1. CdMgSe3Zn (#44): r2SCAN ε(0) 9
2. Ba4Hf3O10 (#139): PBEsol formation energy from the elements -3.3 eV per atom
3. AsN4O4Sb3 (#1): HSE06 computed energy band gap 2.9 eV
4. CMgY3 (#221): LAK average volume per atom 26 A^3/atom
5. CdMg5S2Se2Te2 (#1): LDA average volume per atom 27 A^3/atom
6. fcc ErH2, (110) biaxial strain, ε = -1%: SevenNet-0 (machine-learned potential) E_strain 0.874 meV/atom, average in-plane stress (σxx + σyy)/2 (tensile > 0) -1.244 GPa
7. ScW2Si2 (P4/mbm): PBEsol elastic constant C33 322.2 GPa, elastic constant C44 123.4 GPa, Poisson's ratio from the Hill-averaged bulk and shear moduli 0.286, longitudinal acoustic velocity (polycrystalline average) 5.597 km s⁻¹, polycrystalline transverse sound velocity 3.065 km s⁻¹, elastic Debye temperature θD 411.6 K
8. CdMg2O4Zn (#166), P = 10 GPa: HSE06 computed energy band gap 3.7 eV